Computed values

r2SCAN predicts that Cr substituting for Si in A15 V3Si (space group Pm-3n) (1 in 8) has an electronic DOS in a window of about ±0.4 eV centered on the Fermi energy of 1.090 states/eV per atom.

Measurements on Zn2SnO4 (Fd-3m) find an electron affinity of 4.1 eV. SCAN+rVV10 predicts that orthorhombic Zn2SnO4(1 1 0) surface (space group Cmmm) (4.8 Å film) has an electron affinity (EA) of 4.23 eV.

PBEsol predicts that the neutral Te vacancy (site 1 of 3) in monoclinic In8Te3Se2S3 (space group Cm) (48-atom cell) has an electronic DOS in a window of about ±0.4 eV centered on the Fermi energy of 0.367 states/eV per atom.

PBEsol+DMFT gives A15 Nb3Ir a largest persistent d-electron local moment in the paramagnet of 0.062 Bohr magnetons and a largest instantaneous d-electron local moment of 1.718 Bohr magnetons.

r²SCAN+SOC gives a neutral Pd interstitial in PdAu7 (space group Fm-3m) (32-atom cell, Pd-rich) (remark: doubtful) a defect formation energy of 3.87 eV.

PBEsol gives trigonal FrRb2Br3(10-10) surface (space group P-3m1) (17.1 Å film) a surface energy per unit area of 0.29 J/m^2.

r2SCAN gives a neutral Au-on-Pd antisite (next to 4 Au, 6 Pd and 2 Sb) in Pd5Au2Sb (space group C2/m) (32-atom cell) an average outward displacement of the defect's nearest neighbors of 0.012 Å and a largest atomic shift in the host crystal of 0.175 Å.

MACE-MPA-0 (machine-learned potential) gives monoclinic Cr3Rh7(1 0 0) surface (space group C2/m) (13.2 Å film) (remark: not the ground state) a surface energy per unit area of 2.34 J/m^2.

r²SCAN+SOC predicts that Ti substituting for Hf (6-fold site) in tetragonal Hf5Si4 (space group P41212) (1 in 20) (remark: doubtful: it includes the strain energy of another functional's geometry) has a substitution energy of -0.12 eV.

optPBE-vdW predicts that O substituting for F in PdNF (space group P-1) (1 in 12) (remark: doubtful: it includes the strain energy of another functional's geometry) has a substitution energy of 1.66 eV.

r²SCAN+rVV10 gives neutral interstitial H in michenerite (PdBiTe) (24-atom cell) an electronic DOS in a window of about ±0.4 eV centered on the Fermi energy of 0.401 states/eV per atom.

SevenNet-0 (machine-learned potential) gives Pt substituting for Ni (site 1 of 3) in parkerite-type Ni3Bi2Se2 (1 in 12) a substitution energy of -0.29 eV.